Calculated properties

| Formula | Method | Remark | Result |
|---|---|---|---|
| the reaction SiHF2* → SiHF* + F* on Ru(0001) | harmonic transition-state theory on rev-vdW-DF2 | this method missed its lab check on barriers; further bonds break past the saddle | log10 of the forward rate coefficient in s⁻¹ at 200 °C 1.2; log10 of the forward rate coefficient in s⁻¹ at 300 °C 3.2; log10 of the forward rate coefficient in s⁻¹ at 400 °C 4.7 |
| Mo(C₂H₅)F₄* + H* → MoF₄* + C₂H₆* step on the (110) surface of Mo | harmonic transition-state theory on rev-vdW-DF2 | this method missed its lab check on barriers | log10 of the forward rate coefficient in s⁻¹ per surface site at 200 °C, for unit coverages of the reactants 0.3; log10 of the forward rate coefficient in s⁻¹ per surface site at 300 °C, for unit coverages of the reactants 2.6; log10 of the forward rate coefficient in s⁻¹ per surface site at 400 °C, for unit coverages of the reactants 4.1; log10 of the backward rate constant in site⁻¹ s⁻¹ at 300 °C and unit coverages 1.4 |
| cyclo[CH₂CH₂CH₂CHCH](a) → cyclo[CH₂CH₂CHCHCH](a) + H(a) step on a NiSi₂(111) slab with Si termination | harmonic transition-state theory on r2SCAN+rVV10//rev-vdW-DF2 | the same calculation in rev-vdW-DF2 missed its lab check on barriers | log10 of the forward rate coefficient in s⁻¹ at 200 °C 4.2; log10 of the forward rate coefficient in s⁻¹ at 300 °C 5.9; log10 of the forward rate coefficient in s⁻¹ at 400 °C 7.1; log10 of the backward rate constant in site⁻¹ s⁻¹ at 300 °C and unit coverages 6.4; log10 of the fraction of gas-phase collisions with the surface that lead to reaction at 300 °C -0.9 |
| dissociation of adsorbed CH₃N(CH₃)CH₂CH₂NCH₃ into CH₃N(CH₃)CH₂CH₂NCH₂* and H* on Si-terminated CoSi₂(111) | harmonic transition-state theory on optB88-vdW//rev-vdW-DF2 | the same calculation in rev-vdW-DF2 missed its lab check on barriers | log10 of the forward rate coefficient in s⁻¹ at 200 °C 1.1; log10 of the forward rate coefficient in s⁻¹ at 300 °C 3.3; log10 of the forward rate coefficient in s⁻¹ at 400 °C 4.8; log10 of the backward rate constant in site⁻¹ s⁻¹ at 300 °C and unit coverages 6.3 |